{"formula": "AlN", "case": "nearest-neighbor Ti_Al–Ca_Al pair, charge +1, spin 1/2, about C1 symmetry, nucleus: Al with 4 N at 1.86 to 1.94 Å, 1.94 Å from the atom with the most spin", "xc": "hybrid DFT (HSE06)", "remark": "the isotropic part lacks core polarization", "smallest-magnitude principal component of A(²⁷Al) [MHz]": -19.3, "²⁷Al principal hyperfine constant A_ii (middle in magnitude) [MHz]": -21.6, "largest-magnitude principal component of A(²⁷Al) [MHz]": -22.5}